Crystal; Case; Functional; Remark; Result
uncovered monoclinic HfO2 (-111); reaction Hf* + 2 Ga(CH3)3(g) → [2 Ga in Hf's place, with 2 CH3 adsorbed]* + Hf(CH3)4(g) at a top Hf atom (originally bonded to 6 O), 1.31 nm² slab cell; ωB97M-V//r²SCAN+rVV10; not checked against measurements; ΔE_conv 3.20 eV
silicon (100) surface (2×1) whose dimers each carry one hydrogen atom and one OH group, with all the groups on the same side of the row; Hf atom (bonded to 4 O, and to O of the surface) of intact adsorbed Hf(OMe)4, 0.85 nm⁻² coverage; r²SCAN+rVV10; -; "d_min(Hf–O) 1.91 Å; longest Hf–O bond length 2.01 Å; adsorbate–surface Hf–O bond length 2.25 Å; height above the topmost non-hydrogen atom of the adsorbate-free surface 2.0 Å"
splitting of adsorbed SiFI into adsorbed SiI and one fluorine adatom on the silicon-terminated (10-11) plane of hexagonal MoSi2; -; RPBE//rev-vdW-DF2; "not checked against measurements; the surface itself rearranges"; ΔrE for separately adsorbed species -0.26 eV
wurtzite Al0.75Sc0.25N co-doped with Mg (4.17% of cation sites) and Hf (4.17% of cation sites); fully relaxed, single Al32Sc12Hf2Mg2N48 SQS, single domain; r²SCAN+rVV10; -; "frozen-ion piezoelectric stress coefficient e33 -0.49 C m⁻²; internal-relaxation part of the piezoelectric stress coefficient e33 2.88 C m⁻²; clamped-ion elastic stiffness C33 374 GPa"
reaction 4 Al(CH3)3(g) + RhCl3(g) → RhAl(s) + 3 Al(CH3)2Cl(g) + 6 CH3(g); -; r²SCAN+rVV10//rev-vdW-DF2; this method missed its lab check, putting depositions too far uphill; "reaction energy from total electronic energies 1.11 eV; ΔG at 200 °C with each gas at 1 bar -1.75 eV; ΔG at 300 °C with each gas at 1 bar -2.25 eV; ΔG at 400 °C with each gas at 1 bar -2.74 eV"
clean NiAl(110) surface; intact adsorbed Ti(OMe)4, 1.08 nm⁻² coverage; r²SCAN on r²SCAN+rVV10 geometries; -; adsorbate-modified work function 3.40 eV
isolated slab with 6 metal-atom layers built from bulk ferroelectric Pca21 Hf0.5Zr0.5O2 in the (001) orientation; polar along c, alternating Hf/Zr cation planes, 26 Å² surface cell with 2 H2O added per face, faces named after the polarization direction as cut; r²SCAN+rVV10; "not checked against measurements; the film left that phase as it relaxed, and what it became depends on the search; sensitive to the arrangement of H"; vacuum-level shift on going from the negatively to the positively polarised face 0.00 eV
cyclo[CH2CH2CH2CH2CH2CH2CH2CH]* → cyclo[CH2CH2CH2CH2CH2CH2CHCH]* + H* on Ru(0001); -; optB88-vdW//rev-vdW-DF2; the same calculation in rev-vdW-DF2 missed its lab check; ETS − EIS, with the adsorbed reactant as initial state 0.22 eV
polar orthorhombic (Pca21) ZrO2 with Gd on 12.5% of the cation sites and compensating vacancies on 3.12% of the O sites; (111) film at +2% biaxial strain, one quasi-random Zr28Gd4O62 cell, single domain, axis 1 the long one and 3 along the polarization as counted from fluorite; r²SCAN+rVV10; "not checked against measurements; the polar phase is strongly distorted; a more distorted form of the stress-free polar phase is lower"; "second-order elastic constant C11 265 GPa; second-order elastic constant C22 340 GPa; second-order elastic constant C33 356 GPa; second-order elastic constant C23 117 GPa; second-order elastic constant C13 81 GPa; second-order elastic constant C12 102 GPa"
amorphous Si3N4 substrate (NH2 density 4.3/nm², NH density 4.3/nm²) after HBr-eliminating chemisorption of the MoO2Br2 precursor on N-H* to give N-MoO2Br*; H2 adsorbed, 1.16 nm² supercell, gas pressure 10 Pa; transition-state theory on optB88-vdW//r²SCAN+rVV10; "not checked against measurements; one patch of a glass that a learned potential made; the precursor's own reaction is doubtful; the slab has a lower form"; log10 of the equilibrium fractional coverage by the intact molecule at 250 °C, ignoring reactions -7.2
P substituting for Si at the coincidence interface of tetragonal MoSi2(110) with Si-terminated 3C-SiC(111); 1 solute per 0.71 nm², 4:9 surface unit cell match, twist angle 0.1°, SiC strain -2% and -2.3%; DFT-r2SCAN; "this method missed its lab check; an idealized interface, with no sites tried inside the SiC"; "Rice-Wang ΔW_sep per solute, solute retained on the cleaved MoSi2 surface (< 0 embrittling) 0.24 eV; segregation-induced change in W_sep per unit area (solute staying on the MoSi2 fracture surface) 0.05 J/m2"
[Ru(NH3)6]2+ cation in aqueous media; oct., spin mult. 1; B3LYP-D4/C-PCM with no outer waters; -; "length of the N–H bond to the most positive H atom 1.024 Å; ZPE 611.9 kJ/mol; ν_sym(Ru–ligand) in the harmonic approximation 417 cm-1; co-ordination number of the ruthenium centre 6"
bare Mo(110); "reaction InMe3 → InMe2* + Me* (InMe3 = trimethylindium) at a full inhibitor layer of aniline (bound by aniline → C6H6N* + ½ H2; 2.6 per nm²), less one molecule per cell,, 1.54 nm² cell"; rev-vdW-DF2//r²SCAN+rVV10; "not checked against measurements; other bonds change too"; reaction energy from the separated reactants to the adsorbed products -3.17 eV
SiO2 (amorphous, surface OH: 4.1 nm⁻²); "band of the Si-O stretch of OH bonded to Si (mixed with the motion of the slab's own bonds; bend of OH bonded to Si; the lower in wavenumber of 2 such; 3 modes per cell) at the reacting site after the step O-H* + HfCl4 → O-HfCl3* + HCl, 1.5 nm² per periodic cell"; DFT-PBEsol; "such values missed their lab check in r2SCAN+rVV10; one small patch, and a learned potential made the glass; the product may have lower forms"; mean harmonic wavenumber weighted by IR intensity 958 cm-1
a-InGaZnO4 (cooling rate 3 K/ps); "metal with a share of the trapped electrons at an O vacancy holding one H (charge -1; with two electrons trapped on metals)"; LAK ΔSCF on r²SCAN geometries; "not checked against measurements; a learned potential made the glass; without the cell's charged background, about 0.2 eV higher per unit of positive charge; most sites may ionize in a larger cell; most sites are probably less stable than at charge +1"; "ΔEB(Zn 2p) relative to the Zn average in the defect-free film (mean of 6 sites where the atom is Zn) -0.17 eV; lowest Zn 2p chemical shift from the mean zinc binding energy in the defect-free film (6 sites where the atom is zinc) -0.48 eV; Zn 2p BE shift vs. the defect-free film's Zn mean (highest of 6 sites occupied by Zn) 0.06 eV"
2H-MoS2 (P63/mmc) with P on 6.25% of the S sites (2.3×10²¹ cm⁻³); bulk layered crystal, periodic array of neutral dopants, at the undoped r2SCAN+rVV10 lattice, site symmetry 3m; r²SCAN+rVV10; not checked against measurements; "average P nearest-neighbor distance 2.406 Å; P off-center displacement 0.06 Å; average first-nearest-neighbor (1NN) distance at the host site prior to substitution 2.405 Å"